| crystal | case | functional | remark | isotropic component of the ¹⁷⁷Hf hyperfine tensor [MHz] | dipolar ¹⁷⁷Hf hyperfine coupling constant T (A∥ = a_iso + 2T) [MHz] |
|---|---|---|---|---|---|
| monoclinic hafnium oxide | Ca-Ti pair (Ca_Hf–Ti_Hf), charge -1, spin 1/2, about C1 symmetry, nucleus: Hf with 7 O at 2.04 to 2.21 Å, 2.17 Å from the atom with the most spin | DD-PBE0 on HSE06 geometries | this charge is never the stable one; the isotropic part lacks core polarization | -10.4 | -0.51 |